First-principles data

Formula, Space group, Case, Method, Remark, Result
TlICl6, "R-3m, #166", -, HSE, -, "theoretical direct gap Eg,dir 2.889 eV"
Sr4Zn3Si, "Pmm2, #25", -, optPBE-vdW, -, V/N 31 Å³/atom
Al2Ti2O7, "C2/c, #15", -, revTPSS, doubtful: it includes the strain energy of another functional's geometry, ΔHf -2.9 eV/atom
Al6Se5S, P3m1, at 1.5 GPa, PBEsol+D3(BJ), -, theoretical bandgap 1.0 eV
MoRu6, "C2/m, #12", -2.4% biaxial strain in the (001) plane, r²SCAN, -, a 8.349 Å; unit cell dimension b 3.715 Å; lattice parameter c 6.176 Å; crystallographic density Dx 12.32 g/cm3; average nearest-neighbor distance 2.629 Å; shortest bond length from Mo to its first coordination sphere 2.645 Å
CaIrSn2, Cmcm, -, r²SCAN, -, V/N 22 Å³/atom
SnPt2S3Se3, P3m1, -0.8% biaxial strain in the (0001) plane, GW (G0W0@PBEsol), -, theoretical bandgap 1.1 eV
C6HI2N3O6, C2, at 1.5 GPa, r2SCAN+D3(BJ), doubtful, hole conductivity effective mass (directional harmonic mean) 5.228 m_e